DFT results

| Crystal | Symmetry | System | Theory | Remark | Result |
|---|---|---|---|---|---|
| ScAl$_{3}$S$_{4}$F$_{4}$ | P3m1, No. 156 | lattice fixed to that of Al$_{3}$GaS$_{4}$F$_{4}$ | GAM | doubtful | hole effective mass m$_{h}$* harmonically averaged over directions 3.212 m_e |
| Cs$_{2}$UO$_{4}$ | I4/mmm, No. 139 | - | r2SCAN+D4 | without LO-TO splitting | maximum zone-center phonon frequency (no LO-TO splitting) 669 cm^-1 |
| Hf$_{2}$Ni$_{4}$ZnAl | P$\bar{3}$m1, No. 164 | - | DFT-HSE06 | - | mean atomic volume 14 Å³ per atom |
| Nb3TiSi2Sn2 | P3m1 | - | OFR2 | - | N(E) within ~0.4 eV of E$_{F}$ 0.524 states/eV per atom |
| AgMnI$_{4}$ | C2, No. 5 | - | MACE-MPA-0 (machine-learned potential) | not the ground state | compression modulus 6 GPa |
| SrO4 | C2/c | +3.6% shear strain between [100] and [010] | DFT-r2SCAN | - | N(E) within ~0.2 eV of E$_{F}$ 1.016 states/eV per atom; energy relative to the unstrained structure 1.055 meV atom⁻¹; shear stress σ$_{s}$ 0.791 GPa |
| MgCd$_{5}$S$_{2}$Te$_{4}$ | P3m1, No. 156 | - | DFT-HSE06 | - | calculated E$_{g}$^dir 1.071 eV; hole effective mass m$_{h}$* harmonically averaged over directions 0.336 m_e |
| H8Mn3P2O12 | P21/c | - | DFT-r2SCAN | not the ground state | CBM effective mass 0.46 m_e |